Computed values

We ran ωB97M-V//ωB97X-D3(BJ) on the gas-phase dissociation RuMeCl2⁺ → RuMeCl⁺ + Cl (remark: not checked against measurements; a ground state's spin is unsure) and found that its energy of dissociation at 0 K is 2.55 eV.

We ran transition-state theory on ωB97M-V//r2SCAN+rVV10 with a CCSD(T) cluster correction on the etch step (*Ge)(*Si)(*SiH)SiH + HCl(g) → (*Si)(*SiH)SiHCl + *GeH (HCl breaking the Si-Ge back bond; Ge in place of one of the site's Si neighbours) on H-terminated Si(100)-(2×1), one H per dimer atom (surface area of 1.18 nm² per cell) (remark: r2SCAN+rVV10 missed its lab check on barriers; a lower path may exist) and found that its log10 of the rate per empty site in s⁻¹ for gas-phase reactant at 1 Torr crossing the barrier at 25 °C is -20.7, its log10 of the rate per empty site in s⁻¹ for gas-phase reactant at 1 Torr crossing the barrier at 250 °C is -10.5, its log10 of the rate per empty site in s⁻¹ for gas-phase reactant at 1 Torr crossing the barrier at 600 °C is -4.9, its log10(k/s⁻¹) from the adsorbed state at 25 °C is -14.3 and its log10(k/s⁻¹) from the adsorbed state at 250 °C is -3.0.

When the point defect C(Si) in low quartz (silica) (charge -1, spin 1/2, about C1 symmetry, nucleus: C with 3 O at 1.33 to 1.36 Å, part of the defect and with the most spin) is calculated with DD-PBE0 on HSE06 geometries (remark: this charge is never the stable one), the ¹³C Fermi contact term a is 447 MHz, the b(¹³C) (where A∥ = a + 2b) is 74.6 MHz and the N↑ − N↓ in the atom's Voronoi cell is 0.687 electrons.

We ran RPBE on a single Ru adatom at an A step (with a square microfacet) of Pt(111) (remark: the same calculation in r2SCAN+rVV10 missed its lab check on metal adatoms; the adatom is metastable, as it's lower once it enters or rearranges the surface) and found that its E_ads at the step foot (vs. free atom, negative = bound) is -4.897 eV.

When a (211) slab of Al₃Ti (titanium trialuminide) (No. 139) (outer planes as cut: Al/Al/Ti/Al at depths of 0.0/0.4/0.8/1.3 Å, axes: 3.8 × 3.8 × 8.6 Å) is calculated with r2SCAN+rVV10//rev-vdW-DF2 (remark: not checked against measurements; the surface reconstructs far from this termination), the work function is 4.4 eV.

When the gas-phase dissociative ionization e⁻ + AcOnBu → CH3CH2CH2CHOC(O)CH3⁺ + H + 2 e⁻ (parent molecule: butyl acetate) is calculated with r2SCAN-D4//ωB97X-D3(BJ), the thermodynamic threshold (T = 0 K) is 10.47 eV.

We ran B2GP-PLYP-D3(BJ)//ωB97X-D3(BJ) on dissociative electron capture by gaseous WF₂Cl₂ to give WF₂Cl + Cl⁻ (remark: not checked against measurements) and found that its thermodynamic threshold (T = 0 K) is 0.25 eV.

When EtNH2 adsorbed on hydroxylated α-Al2O3(0001), with 15.3 bridging OH per nm² (undissociated, 0.73 molecules/nm²) is calculated with HSE06-D3//r2SCAN+rVV10 (remark: not checked against measurements), the adsorption energy E_ads (negative = exothermic) is -0.64 eV.

When the gas-phase dissociation nPrOH → nPr + OH (parent molecule: 1-propanol) is calculated with B2GP-PLYP-D3(BJ)//ωB97X-D3(BJ) (remark: not checked against measurements), the BDE at 0 K is 3.88 eV.

We ran optB88-vdW//rev-vdW-DF2 on the reaction cyclo[CCCH2CH2CHCHCH2CH2]* → cyclo[CCCH2CH2CHCHCH2CH]* + H* on Ru(0001) (remark: not checked against measurements) and found that its surface reaction energy ΔE, each adsorbate in its own cell is -0.20 eV.

When the Hᵢ–F(O) complex in monoclinic hafnium oxide (No. 14) (O site with 3 Hf ligands, mean bond length 2.08 Å, net spin moment 1 μB when the charge is +1 and 0 μB when it is 0, metastable geometry at charge 0) is calculated with hybrid DFT (HSE06) (remark: one charge is never the lowest (negative U); a lower electronic state was found; the host also self-traps holes; such values missed their lab check), the 0 K emission peak width (FWHM) for capture of a VBM hole by the 0 charge state is 0.48 eV.

We ran r2SCAN+rVV10 on the etch step (*Ge)2(*GeH)GeH + N2O(g) → (*Ge)(*GeH)GeH-O-*Ge + N2(g) (N2O inserting O into the Ge-Ge back bond) on Ge(100)-(2×1), with one H on each dimer atom (1.28 nm² cell) and found that its zero-point correction to the adsorption energy before reaction is 0.02 eV.

We ran DFT (r2SCAN) on an O atom (bonded to 2 In and 2 Zn; 3.69 Å from the defect) at an O vacancy holding one H (charge +1; as H on metal; the missing O was bonded to 2 In and 1 Ga; nearest metals Ga at 1.9 Å, In at 2.4 Å, In at 2.9 Å, Zn at 3.3 Å and Zn at 4.0 Å) in amorphous InGaZnO4 of low density (4.75 g/cm³) (remark: not checked against measurements; a learned potential made the glass; without the cell's charged background, about 0.2 eV higher per unit of positive charge; with the core hole its sign may differ) and found that its initial-state O 1s core-level binding energy shift relative to the O average in the defect-free film is 0.39 eV and its initial-state ΔBE(O 1s) vs. the same atom without the defect is 0.12 eV.

We ran TASK on r2SCAN geometries on F-doped β-Ga₂O₃ (C2/m, 1.11% of O sites substituted, 6.3×10²⁰ cm⁻³) (neutral dopant in a periodic supercell, site coordinated by 3 Ga (1 tetrahedral), undoped r2SCAN lattice parameters, Cs site symmetry, without SOC) (remark: not checked against measurements; another form is close in energy, and other methods may prefer it) and found that its number of conduction-band electrons per donor is 1.

We ran optB88-vdW//PBE0-D3(BJ) on the gas-phase reaction WOBr4 → WBr4 + O (remark: not checked against measurements) and found that its ΔH_298K of reaction is 636.0 kJ/mol.

When the gas-phase reaction SiH2Cl2 + H2O → SiH2Cl(OH) + HCl is calculated with transition-state theory on ωB97M-V//PBE0-D3(BJ) (remark: not checked against measurements; the barrier from the reactants' complex may be much higher), the log10(k′/s⁻¹), with k′ the pseudo-first-order rate constant at 100 Pa co-reactant and 200 °C is -3.8, the log10(k′/s⁻¹), with k′ the pseudo-first-order rate constant at 100 Pa co-reactant and 300 °C is -2.7 and the log10(k′/s⁻¹), with k′ the pseudo-first-order rate constant at 100 Pa co-reactant and 400 °C is -1.9.